Simulation summary

Ba2GeSbAs (P21/m) by r2SCAN+rVV10 -> interband ε2 (0.5 eV) 18, interband ε2 (0.75 eV) 13, interband ε2 (1 eV) 9.5, interband ε2 (1.25 eV) 7.1, interband ε2 (1.5 eV) 5.3, interband ε2 (2 eV) 7.4
BaPd6As2 (P4/mmm) by DFT-r2SCAN -> theoretical band gap 0.00 eV
Ac3Ni2GaO9 (P-3m1) by DFT-r2SCAN -> mean spins with what they induce (Ni) 1 μB
AgCu2HS2O10 (C2/m) by DFT-HSE06 -> theoretical least direct gap 1.65 eV, theoretical band gap with spin-orbit coupling 1.42 eV